Computed values

Task: estimate the HSE06 (relaxed in HSE06) result for a substitutional nitrogen impurity (N_O) in amorphous InGaZnO$_4$ (at an O site originally bonded to Ga at 1.90 Å, Zn at 2.13 Å, In at 2.18 Å, In at 2.25 Å) (remark: a learned potential made the glass; not checked against measurements, and a related check on crystals missed; one site in one model).
Answer: reaction energy of filling the O vacancy (negative if favourable) (from ½N2, charge 0 when empty and -1 when filled, Fermi level at the conduction band minimum) 0.02 eV and reaction energy of filling the O vacancy (negative if favourable) (from ½N2, charge +2 when empty and -1 when filled, Fermi level at the conduction band minimum) -0.15 eV